Task: estimate the r²SCAN+rVV10 result for a C atom (in C3H7ClSi; bonded to 3 H and C) of the adsorbed product of the step O-H* + O-Si(nPr)Cl2* → (O)2Si(nPr)Cl* + HCl (earlier: Si(nPr)Cl3 binds at O-H and loses Cl as HCl) on amorphous SiO2 with a surface OH density of 4.1 nm⁻² (adsorbed at a surface density of 0.69 × 10¹⁴ per cm²) (remark: one small patch, and a learned potential made the glass; the surface is metastable, as it has a lower form; the product may have lower forms).
Answer: internuclear distance of the carbon-hydrogen bond 1.09 Å, d_C-C 1.52 Å and height above the topmost non-hydrogen atom of the adsorbate-free surface 3.1 Å